First-principles data

W4Al (space group I4/m) | r2SCAN meta-GGA | magnetic moment 0.00 μB/atom
Bi3SbS6 (space group P2_1/m) | r²SCAN+rVV10 | cell volume per atom 25.9 A^3/atom
Na2LiAlH6 (space group P2_1/c) | HSE06 hybrid DFT | theoretical lowest direct bandgap 4.00 eV
YbAlV2O8 (space group C2/m) | HSE06 hybrid DFT | cell volume per atom 12.5 A^3/atom
Dy2O2Se (space group P-3m1) | r2SCAN meta-GGA | cell volume per atom 17.2 A^3/atom
CuGa2O2(PO4) (space group C2/m) | HSE06 hybrid DFT | theoretical energy band gap 3.16 eV
MoPt3 (space group Pmmn) | r2SCAN meta-GGA | density ρ 18.61 g cm⁻³ | E_hull (compound itself excluded from the hull) 18 meV/atom | E_coh 5.97 eV/atom | DOS(EF) 0.71 per eV per atom
coesite (silicon dioxide) | r2SCAN meta-GGA | density ρ 2.91 g cm⁻³ | E_hull (compound itself excluded from the hull) 14 meV/atom | E_coh 6.43 eV/atom; vs lab value: density = 2270 kg/m³ (α tridymite), cohesive energy = 6.3685 eV per atom (coesite, 0 K)